Simulation summary

amorphous SiO2 with 4.1 OH per 100 Å² of surface, reaction [C8H17O3P]H* + Hf(NMe2)4 → [C8H17O3P]Hf(NMe2)3* + HNMe2 (Hf(NMe2)4 = tetrakis(dimethylamido)hafnium) at a full inhibitor layer of octylphosphonic acid (bound by OctPO3H2 + OH* → PC8H18O3* + H2O; 4.1 per nm²), surface cell area 1.45 nm² by rev-vdW-DF2//r2SCAN+rVV10 (remark: not checked against measurements; a product has no bond to the surface, and might desorb; one patch of a glass that a learned potential made; other bonds change too; the slab has a lower form) -> net reaction energy with reactants and products at infinite separation -0.55 eV
Cu(100)(c(2×2))-Cl with Cl at θ = 0.5 in hollow sites of fourfold coordination, reaction RuO4 → RuO3(Cl)* + O* (insertion of its Ru=O into the surface's bond to Cl, with what it took from the surface in brackets, in which further bonds part too), surface cell area 1.01 nm² by optB88-vdW//r2SCAN+rVV10 (remark: not checked against measurements; other bonds change too) -> ΔE, separated reactants → adsorbed products -0.21 eV
amorphous HfO2 with 6.7 OH per 100 Å² of surface, reaction O-H* + Hf(NMe2)4 → O-Hf(NMe2)3* + HNMe2 (Hf(NMe2)4 = tetrakis(dimethylamido)hafnium) at a full inhibitor layer of p-toluidine (bound by toluidine + OH* → C7H8N* + H2O; 4.2 per nm²), less one molecule per cell,, surface cell area 1.19 nm² by optB88-vdW//r2SCAN+rVV10 (remark: not checked against measurements; one patch of a glass that a learned potential made) -> net reaction energy with reactants and products at infinite separation -0.11 eV
model of the native oxide film on cobalt, wurtzite CoO(0001) with bridging OH at a surface density of 5.7 nm⁻², reaction O-[C3H9Si]* + Ru(EtCp)2 → O-Ru(EtCp)* + [C3H9Si]EtCp (Ru(EtCp)2 = bis(ethylcyclopentadienyl)ruthenium) at a full inhibitor layer of (dimethylamino)trimethylsilane (bound by SiMe3(NMe2) + H* → SiC3H9* + C2H7N; 2.8 per nm²), less one molecule per cell,, surface cell area 1.40 nm² by HSE06-D3(BJ)//r2SCAN+rVV10 (remark: not checked against measurements) -> ΔE, separated reactants → adsorbed products 2.83 eV, net reaction energy with reactants and products at infinite separation 3.46 eV
clean Pt(111), reaction C6H17N2Si* → CH2* + C5H15N2Si* at a full inhibitor layer of bis(dimethylamino)dimethylsilane (bound by SiMe2(NMe2)2 → SiC6H17N2* + ½ H2; 1.2 per nm²), surface cell area 1.67 nm² by RPBE//r2SCAN+rVV10 (remark: r2SCAN+rVV10 missed its lab check on layers' densities and losses; the products may lie far above their lowest places) -> E_rxn, adsorbed final state 0.10 eV
clean Ru(0001), reaction Ir(MeCp)(chd) → Ir(MeCp)* + chd* (Ir(MeCp)(chd) = (1,3-cyclohexadiene)(methylcyclopentadienyl)iridium), surface cell area 1.01 nm² by RPBE//r2SCAN+rVV10 (remark: not checked against measurements) -> ΔE, separated reactants → adsorbed products, annealed surface -0.91 eV
disordered RuO2 layer on Ru(0001), with 3.8 OH per nm² (a model of ruthenium's native oxide), reaction Mo(NtBu)2(NMe2)2 → Mo(NtBu)2(NMe2)* + NMe2* (Mo(NtBu)2(NMe2)2 = bis(tert-butylimido)bis(dimethylamido)molybdenum), 1.57 nm² cell by rev-vdW-DF2//r2SCAN+rVV10 (remark: not checked against measurements; a structure isn't fully relaxed; its electronic state is in doubt; one patch of a glass that a learned potential made) -> ΔE, separated reactants → adsorbed products, annealed surface -2.19 eV
bare CoSi2(111), ending in a Si-Co-Si trilayer, reaction Ru(tmm)(CO)3 → Ru(tmm)(CO)2* + CO* (with further changes of bonds; Ru(tmm)(CO)3 = tricarbonyl(trimethylenemethane)ruthenium), 1.10 nm² cell by rev-vdW-DF2//r2SCAN+rVV10 (remark: not checked against measurements; other bonds change too) -> ΔE, separated reactants → adsorbed products -2.47 eV
clean (100)-oriented TiN surface, reaction [C3H4F3S]* + MoCl5 → Cl* + [C3H4F3S]MoCl4 at a full inhibitor layer of CF3C2H4SH (bound by CF3C2H4SH → C3H4SF3* + ½ H2; 5.6 per nm²), less one molecule per cell,, surface cell area 1.78 nm² by r2SCAN+rVV10 (remark: not checked against measurements; in the adsorbed product the ligand only bridges to the surface; other bonds change too) -> ΔE, separated reactants → adsorbed products -1.70 eV
amorphous MoO3 with 4.1 OH per nm² (a model of molybdenum's native oxide), reaction [C4H9O3P]H* + Ru(EtCp)2 → [C4H9O3P]Ru(EtCp)* + EtCpH (Ru(EtCp)2 = bis(ethylcyclopentadienyl)ruthenium) at a full inhibitor layer of butylphosphonic acid (bound by BuPO3H2 + OH* → PC4H10O3* + H2O; 3.4 per nm²), less one molecule per cell,, 1.46 nm² cell by HSE06-D3(BJ)//r2SCAN+rVV10 (remark: not checked against measurements; its electronic state is in doubt; may be too low, as electrons probably enter the slab's coarsely sampled conduction band; one patch of a glass that a learned potential made; the reference layer relaxed to a lower form) -> ΔE, separated reactants → adsorbed products 0.55 eV, net reaction energy with reactants and products at infinite separation 2.22 eV
W(110)-(2×1)-O (0.5 ML, threefold hollow sites), reaction Hf(NMe2)4 → Hf(NMe2)3* + NMe2* (Hf(NMe2)4 = tetrakis(dimethylamido)hafnium) at a full inhibitor layer of aniline (bound by aniline → C6H6N* + ½ H2; 3.5 per nm²), surface cell area 1.70 nm² by r2SCAN+rVV10 (remark: not checked against measurements; the inhibitors move aside, over an unknown barrier) -> ΔE, separated reactants → adsorbed products 0.45 eV
hydroxylated wurtzite ZnO(0001), with 5.6 bridging OH per nm², reaction O-H* + Ru(dmbd)(CO)3 → O-Ru(CO)3(dmbd·H)* (Ru(dmbd)(CO)3 = tricarbonyl(2,3-dimethylbutadiene)ruthenium), 1.08 nm² cell by rev-vdW-DF2//r2SCAN+rVV10 (remark: not checked against measurements; the polar slab has an unscreened field) -> ΔE, separated reactants → adsorbed products, annealed surface -0.70 eV
amorphous Si3N4 surface with 4.3 NH2 nm⁻² and 4.3 NH nm⁻², reaction N-H* + Al(iBu)3 → N-Al(iBu)2* + isobutane (Al(iBu)3 = triisobutylaluminium), surface cell area 2.33 nm² by optB88-vdW//r2SCAN+rVV10 (remark: not checked against measurements; its edge-sharing tetrahedra may be unusually reactive; one patch of a glass that a learned potential made; the slab has a lower form) -> ΔE, separated reactants → adsorbed products -3.05 eV, net reaction energy with reactants and products at infinite separation -2.50 eV, annealed-surface reaction energy, separated reactants to separated products -2.63 eV, reaction energy for desorption of the gaseous product 0.55 eV
clean Co(0001), reaction CoCp2 → C10H9Co* + H* (by C-H scission; CoCp2 = bis(cyclopentadienyl)cobalt) at a full inhibitor layer of acetic acid (bound by AcOH → C2H3O2* + ½ H2; 6.8 per nm²), surface cell area 1.47 nm² by optB88-vdW//r2SCAN+rVV10 (remark: not checked against measurements; the inhibitors move aside, over an unknown barrier) -> ΔE, separated reactants → adsorbed products 1.64 eV
amorphous Al2O3 with 7.2 OH per 100 Å² of surface, reaction C11H19O2* + H2 → Hthd + H* at a full inhibitor layer of 2,2,6,6-tetramethyl-3,5-heptanedione (enol) (bound by Hthd + OH* → C11H19O2* + H2O; 1.8 per nm²), surface cell area 1.11 nm² by HSE06-D3(BJ)//r2SCAN+rVV10 (remark: r2SCAN+rVV10 missed its lab check on layers' densities and losses; one patch of a glass that a learned potential made; the slab has a lower form) -> ΔE, separated reactants → adsorbed products 1.77 eV, net reaction energy with reactants and products at infinite separation 2.44 eV, reaction energy for desorption of the gaseous product 0.67 eV
Si0.5Ge0.5(100) with OH on each dimer's Si and H on its Ge, on alternate sides of the row, reaction Ge-H* + MoCl5 → Ge-MoCl4* + HCl at a full inhibitor layer of (dimethylamino)trimethylsilane (bound by SiMe3(NMe2) + H* → SiC3H9* + C2H7N; 3.3 per nm²), less one molecule per cell,, surface cell area 1.22 nm² by r2SCAN+rVV10 (remark: not checked against measurements; one random arrangement of the alloy) -> net reaction energy with reactants and products at infinite separation -0.12 eV